DFT results

V5MoRh2 (Amm2)
functional: r²SCAN
plasma frequency: 3.70 eV
rms Fermi velocity: 2.67 ×10⁵ m/s
resistivity times mean free path: 12.3 ×10⁻¹⁶ Ω m²
lowest plasma frequency: 3.55 eV
highest plasma frequency: 3.77 eV
resistivity times mean free path along best axis: 12.0 ×10⁻¹⁶ Ω m²

PdPt5Sb2 (No. 55)
functional: r²SCAN
calculated band gap with spin-orbit coupling: 0.00 eV

MgTi2Pt2CuZn2 (No. 115)
functional: r²SCAN
calculated band gap: 0.00 eV

Hf2TiRu (P4/mmm)
functional: r²SCAN
plasma frequency: 3.54 eV
rms Fermi velocity: 2.93 ×10⁵ m/s
resistivity times mean free path: 13.1 ×10⁻¹⁶ Ω m²
lowest plasma frequency: 2.89 eV
highest plasma frequency: 3.83 eV
resistivity times mean free path along best axis: 11.1 ×10⁻¹⁶ Ω m²